compound; space group; system; theory; result; experimental value
MnFeAl; P-3m1, no. 164; no spin; r2SCAN; mean atomic volume 11.1 Å³/atom; -
NbMnB3; Cmcm; -; PBEsol; "largest local moment 1.58 μ_B; saturation magnetic polarisation Js 0.00 T; magnitude of the spin polarization at the Fermi level 0.00 %; energy advantage of parallel spin alignment over the best alternative arrangement -13 meV per magnetic atom"; -
Mg2GaSbN4(010) surface; Pmn2_1, no. 31; -; r²SCAN+rVV10; E_surf 1.49 J m-2; -
zinc tetracyanidoborate (ZnB2C8N8); P-3m1, no. 164; (01-12) surface plane; r²SCAN+rVV10; E_surf 0.28 J m-2; -
Sc4ZrN4; I4/m; -; HSE06; calculated electronic band gap 0.00 eV; -
SrAgBi; P63/mmc; (10-13) surface; r²SCAN+rVV10; E_surf 0.78 J m-2; -
cubic perovskite strontium ferrate(IV); -; neutral oxygen vacancy; r²SCAN+U; net magnetic moment of the vacancy supercell relative to the pristine supercell 1.95 μ_B; -
karrooite (magnesium dititanate); Cmcm, no. 63; -; DD-RSH-CAM; calculated electronic band gap 5.93 eV; band gap = 3.6 eV (298 K)
BaSrInSbO6; F-43m, no. 216; -; r2SCAN; B0 153 GPa; -
Y4Se7; P-42m, no. 111; -; HSE06; calculated electronic band gap 0.00 eV; -
Hf7Sn8SiO32; Fmmm; -; r²SCANh; calculated electronic band gap 3.97 eV; -
alpha-MgPd3(112) surface; I4/mmm, no. 139; -; r2SCAN; work function 4.45 eV; -